compound; symmetry; method; remark; formation energy [eV per atom]
HfPd5In4; P4/mmm; PET-OMat-S (machine-learned potential); -; -0.6
Ag4ZnIn2; C2/m; SG4; -; 0.0
Mg3TaPd4; P4/mmm; MACE-MPA-0 (machine-learned potential); -; -0.6
NiAg2Cu4; Cm; DFT (r2SCAN); -; 0.1
Pt12Co2Ni; I4/m; DFT (PBEsol); -; 0.0
ScInSe2; R3m; DFT-LDA; doubtful: it includes the strain energy of another functional's geometry; -1.2
TaWCr2; Fm-3m; r²SCAN+rVV10; -; 0.1
ZrPd2Al5; I4/mmm; DFT (r2SCAN); -; -0.7